According to DFT-PBEsol, La₄H₃F₉ (Cm, #8) (remark: doubtful: the cell and its end members may not have kept one structure) has a mixing energy relative to LaF₃ and LaH₃ in the P63/mmc structure of 27.66 meV atom⁻¹.